First-principles data

When the (10-11) surface of CdI2-type GeI2 [P-3m1] (ending in I over Ge) is calculated with r2SCAN+rVV10, the isotropic part of the surface stress tensor (positive for tension) is 0.1 N/m.
We ran r2SCAN+rVV10 with HSE06 band edges on As on the Te site in InGa₂Te₃ [C2/m] (Wyckoff position 4i (0.16, 0, 0.69), at the chemical potential limit that most favours the defect) and found that its defect formation energy at the valence band maximum (q = 0) is 1.18 eV and its defect formation energy at the valence band maximum (q = -1) is 1.27 eV.